sodalite-type Ca<sub>4</sub>Al<sub>6</sub>O<sub>13</sub>, substitutional C on the Al site (CAl), 1-in-12 replacement by HSE06 -> theoretical maximum bandgap in the neighbourhood of the Fermi energy 5.286 eV, theoretical HOMO-LUMO gap 0.000 eV
cubic Ni<sub>2</sub>GeO<sub>4</sub> (Fd-3m, no. 227), substitutional Pd on the Ni site (PdNi), 1-in-8 replacement by r2SCAN+rVV10 -> theoretical maximum bandgap in the neighbourhood of the Fermi energy 0.856 eV, theoretical HOMO-LUMO gap 0.856 eV
trigonal Ga<sub>5</sub>AlAs<sub>4</sub>Sb<sub>2</sub> (P3m1, no. 156) by HISS -> theoretical maximum bandgap in the neighbourhood of the Fermi energy 0.676 eV, theoretical HOMO-LUMO gap 0.676 eV
Sn5Ge3Si6 (P1) by r2SCAN -> theoretical maximum bandgap in the neighbourhood of the Fermi energy 0.257 eV, theoretical HOMO-LUMO gap 0.257 eV
triclinic In<sub>2</sub>Ga<sub>2</sub>P<sub>3</sub>As (P1, no. 1), neutral In antisite on the Ga site (InGa) (site 4 of 4), 32-atom simulation cell by PBEsol -> theoretical maximum bandgap in the neighbourhood of the Fermi energy 0.392 eV, theoretical HOMO-LUMO gap 0.392 eV
CdZn4O5 (Imm2) by GW (G₀W₀@r2SCAN) -> theoretical maximum bandgap in the neighbourhood of the Fermi energy 1.423 eV, theoretical HOMO-LUMO gap 1.423 eV
trigonal HgZn<sub>2</sub>Se<sub>2</sub>Te (P3m1, no. 156), substitutional In on the Zn site (InZn) (next to 4 Se), 1-in-8 replacement by HSE06 -> theoretical maximum bandgap in the neighbourhood of the Fermi energy 0.468 eV, theoretical HOMO-LUMO gap 0.000 eV
TiMnO4 (P21/c), neutral O vacancy (next to 1 Mn and 2 Ti), 36-atom cell by DD-RSH-CAM (remark: doubtful) -> theoretical maximum bandgap in the neighbourhood of the Fermi energy 1.360 eV, net μ<sub>spin</sub> per cell 0.000 Bohr magnetons
tetragonal AgGaSe<sub>2</sub> (P-4m2, no. 115), substitutional Zn on the Ga site (ZnGa), 1-in-8 replacement by mBJ -> theoretical maximum bandgap in the neighbourhood of the Fermi energy 1.126 eV, theoretical HOMO-LUMO gap 0.000 eV [lab value: undoped AgGaSe2 (I-42d): band gap 1.8 eV]
Mg2SiO4 (Cmc21), B substituting for Si, 1 in 6 by DD-RSH-CAM (remark: doubtful) -> theoretical maximum bandgap in the neighbourhood of the Fermi energy 5.821 eV [lab value: undoped Mg2SiO4 (forsterite, Pnma): band gap 8.8 eV]
orthorhombic Li<sub>2</sub>MgI<sub>4</sub> (Cmmm, no. 65), substitutional Br on the I site (BrI) (5-fold site), 1-in-16 replacement by HISS -> theoretical maximum bandgap in the neighbourhood of the Fermi energy 4.832 eV, theoretical HOMO-LUMO gap 4.832 eV
trigonal GeSi<sub>5</sub>C<sub>5</sub>Sn (P3, no. 143), substitutional Al on the Si site (AlSi) (site 1 of 3), 1-in-15 replacement by LDA -> theoretical maximum bandgap in the neighbourhood of the Fermi energy 1.580 eV, theoretical HOMO-LUMO gap 0.000 eV
cubic BeZn<sub>3</sub>S<sub>4</sub> (P-43m, no. 215), neutral Cu at an interstitial site (Cu<sub>i</sub>), 32-atom simulation cell by r2SCAN -> theoretical maximum bandgap in the neighbourhood of the Fermi energy 2.905 eV, theoretical HOMO-LUMO gap 0.000 eV
trigonal Mg<sub>4</sub>Sn<sub>3</sub>Ge<sub>3</sub>O<sub>16</sub> (P3m1, no. 156), neutral O-site vacancy (VO) (next to 2 Ge and 1 Mg), 26-atom simulation cell by B3LYP -> theoretical maximum bandgap in the neighbourhood of the Fermi energy 3.116 eV, theoretical HOMO-LUMO gap 3.116 eV
Ga6Al15Si2P19 (Cm), close pair by HSE06 -> theoretical maximum bandgap in the neighbourhood of the Fermi energy 0.832 eV, theoretical HOMO-LUMO gap 0.000 eV
Sr2CaP4 (Cc) by rSCAN -> theoretical maximum bandgap in the neighbourhood of the Fermi energy 1.123 eV, theoretical HOMO-LUMO gap 1.123 eV
orthorhombic FrHO (Cmc2<sub>1</sub>, no. 36), neutral O interstitial (O<sub>i</sub>), 36-atom simulation cell by PBEsol -> theoretical maximum bandgap in the neighbourhood of the Fermi energy 1.905 eV, theoretical HOMO-LUMO gap 0.481 eV
monoclinic Cd<sub>2</sub>Zn<sub>4</sub>S<sub>3</sub>Se<sub>3</sub> (Pm, no. 6), substitutional Cl on the Se site (ClSe) (site 2 of 3), 1-in-6 replacement by PBEsol -> theoretical maximum bandgap in the neighbourhood of the Fermi energy 0.799 eV, theoretical HOMO-LUMO gap 0.000 eV
trigonal Cs<sub>3</sub>As<sub>2</sub>Cl<sub>9</sub> (P-3m1, no. 164) by HSE06 -> theoretical maximum bandgap in the neighbourhood of the Fermi energy 3.422 eV, theoretical HOMO-LUMO gap 3.422 eV
trigonal SnGeSeTe (P3m1, no. 156) by PBEsol -> theoretical maximum bandgap in the neighbourhood of the Fermi energy 0.215 eV, theoretical HOMO-LUMO gap 0.215 eV
open-framework Si (Si24), Bi at a substitutional site (BiSi) (site 1 of 3), 1-in-60 replacement by HSE06 -> theoretical maximum bandgap in the neighbourhood of the Fermi energy 0.705 eV, theoretical HOMO-LUMO gap 0.000 eV [lab value: undoped Si (Si24, Cmcm): band gap 1.35 eV (quasi-direct)]
rhombohedral BeCd<sub>2</sub>Zn<sub>5</sub>Te<sub>8</sub> (R3m, no. 160), neutral Te-site vacancy (VTe) (site 6 of 8), 48-atom simulation cell by HSE06 -> theoretical maximum bandgap in the neighbourhood of the Fermi energy 1.508 eV, theoretical HOMO-LUMO gap 1.508 eV
Ca4OCl6 (P63mc), S substituting for O, 1 in 4 by DD-RSH-CAM -> theoretical maximum bandgap in the neighbourhood of the Fermi energy 7.010 eV, theoretical HOMO-LUMO gap 7.010 eV
tetragonal AgZn<sub>2</sub>InTe<sub>4</sub> (I-42m, no. 121) by HSE06 -> theoretical maximum bandgap in the neighbourhood of the Fermi energy 1.482 eV, theoretical HOMO-LUMO gap 1.482 eV